Computed values

- Ag7Ga2 (space group P-3m1, #164), uniaxial [0001] strain of +2%, laterally clamped: DFT-PBEsol density of states N(E) averaged over approximately EF ± 0.2 eV 0.268 states/eV per atom, uniaxial tensile stress (negative in compression) 2.901 GPa